{"formula": "AgAl₃Cu", "sg": "R3m, no. 160", "xc": "PBE", "resistivity times mean free path, ρλ (along c) [10⁻¹⁶ Ω m²]": 10.01}
{"formula": "Au₂CuIn₃", "sg": "P3m1, no. 156", "xc": "PBE", "remark": "doubtful", "density of states within about 0.2 eV of the Fermi level [states/eV per atom]": 0.369}